Computed values

rev-vdW-DF2 run on splitting of chemisorbed SiH2Cl into adsorbed SiH2 and a chlorine adatom on Si-terminated CoSi2(111) finished: stretched Si-Cl bond length in the TS geometry (bond breaking) = 2.75 Å, magnitude of the TS imaginary frequency with the slab atoms held fixed = 58 1/cm, Q_ads^TS (Bader, net) = -0.35 e, ZPE difference between transition state and initial state = -0.02 eV
rev-vdW-DF2 run on the reaction SiCl* + H* → HCl* + Si* on Ir(111) finished: stretched Si-Cl bond length in the TS geometry (bond breaking) = 2.69 Å, forming Cl-H bond distance at the TS = 1.48 Å, magnitude of the TS imaginary frequency with the slab atoms held fixed = 327 1/cm, Q_ads^TS (Bader, net) = 0.98 e, ZPE difference between transition state and initial state = -0.11 eV
rev-vdW-DF2 run on the reaction SiCl* + H* → HCl* + Si* on Si-terminated C49-TiSi2(021) (axes a < c < b) finished: stretched Si-Cl bond length in the TS geometry (bond breaking) = 2.70 Å, forming Cl-H bond distance at the TS = 1.56 Å, magnitude of the TS imaginary frequency with the slab atoms held fixed = 654 1/cm, Q_ads^TS (Bader, net) = -0.22 e, ZPE difference between transition state and initial state = -0.10 eV
rev-vdW-DF2 run on decomposition of surface-bound SiCl2CH3 to surface-bound SiClCH3 and chlorine adatom on W(110) (remark: further bonds break past the saddle) finished: stretched Si-Cl bond length in the TS geometry (bond breaking) = 2.62 Å, magnitude of the TS imaginary frequency with the slab atoms held fixed = 95 1/cm, Q_ads^TS (Bader, net) = -0.60 e, ZPE difference between transition state and initial state = -0.02 eV